Calculated properties

formula & symmetry & method & bulk modulus B [GPa] & experiment \\
\hline
MgAg2SiO4 & Pc, no. 7 & r2SCAN+rVV10 & 109 & - \\
Zn2Pd2NiSr5 & Pnma, no. 62 & DFT-r2SCAN & 32 & - \\
CdPtZr6 & Pm-3, no. 200 & DFT-r2SCAN & 117 & - \\
VTiGe & I4/mmm, no. 139 & DFT-r2SCAN & 144 & - \\
In4Cd2Li3NaS10 & P21, no. 4 & r2SCAN+rVV10 & 44 & - \\
Sr2Ca2Ni13 & R-3m & DFT-r2SCAN & 53 & - \\
CuZnBeGaS4 & P2221 & r2SCAN+rVV10 & 90 & - \\
Pt2AlSi & Pmn21 & DFT-r2SCAN & 186 & - \\
Ta2Ni2Mg2O9 & P3c1, no. 158 & r2SCAN+U & 177 & - \\
Hf3N4 & Pnma & DFT-r2SCAN & 219 & Hf3N4 (cubic Th3P4 type, I-43d): bulk modulus 250 GPa (approximate, preliminary, pressure derivative fixed at 4) \\
PbIr8ThSr2Ge6Si2 & P4/mmm, no. 123 & DFT-r2SCAN & 125 & - \\
Ge2SiO6 & P42/mnm & DFT-r2SCAN & 271 & - \\
AlMg2LiTe4 & I-4, no. 82 & DFT-r2SCAN & 34 & - \\
Be2BPN4 & I-4, no. 82 & DFT-r2SCAN & 271 & - \\
MgV2N3 & Cm & DFT-r2SCAN & 233 & - \\
Be2Co3Si & P-3m1, no. 164 & DFT-r2SCAN & 238 & - \\
W2Sb & P4/nmm, no. 129 & DFT-r2SCAN & 88 & - \\
In4CsAs3S2 & P-4m2, no. 115 & r2SCAN+rVV10 & 44 & - \\
MgZnTiO4 & P4122 & DFT-r2SCAN & 171 & - \\
Pt2Co & P-3m1, no. 164 & DFT-r2SCAN & 234 & - \\
Co2SbAs & P-6m2, no. 187 & r2SCAN+rVV10 & 163 & - \\
Mo7TaGe4Si12 & P4/mmm, no. 123 & DFT-r2SCAN & 204 & - \\
K5Cu10Mg2Sb4Se2F7 & I4/mmm & DFT-r2SCAN & 65 & - \\
Pd6Ge2Bi & P-62c, no. 190 & r2SCAN+rVV10 & 152 & - \\